Simulation summary

We ran HSE06 on orthorhombic Cd3HgS4 (Amm2, orthorhombic) (ε_biax = +1.5% in the (010) plane) and found that its d_max from Hg to its first coordination shell is 2.634 Å and its out-of-plane strain ε_⊥ for the (010) orientation is -1.797 %.

We ran HSE06 on Sr2HgAsSb (Cmc21) (+0.5% biaxial strain in the (001) plane) and found that its d_max from Hg to its first coordination shell is 3.016 Å and its out-of-plane strain ε_⊥ for the (001) orientation is -0.400 %.

We ran r2SCAN on monoclinic Hg3Zn2Se5 (Cm, monoclinic) (+2% [100] uniaxial strain) and found that its d_max from Hg to its first coordination shell is 2.688 Å and its strain averaged over the two transverse directions is -0.612 %.

When triclinic MgCdHg2Se4 (P-1, triclinic) is calculated with r2SCAN, the d_max from Hg to its first coordination shell is 2.500 Å.